DFT results

formula; case; theory; remark; local s spin magnetization inside the PAW sphere [electrons]; n_p↑ − n_p↓ within the atomic PAW sphere [electrons]; atomic d spin population ρ_d within the PAW radius [electrons]
amorphous InGaZnO4 with a low mass density of 5.24 g cm⁻³; "In atom (neighbours O at 2.09, 2.12, 2.13, 2.16 and 2.26 Å; nearest metal In at 3.16 Å; 4.21 Å from the defect) at an O vacancy (charge +1; the missing O was bonded to 2 Ga and 1 Zn; nearest metals Ga at 1.8 Å, Ga at 1.8 Å, Zn at 2.2 Å, Ga at 3.2 Å and In at 3.4 Å)"; LAK on r²SCAN geometries; "a learned potential made the glass; this form is never the stable one in HSE06"; 0.003; 0.003; 0.001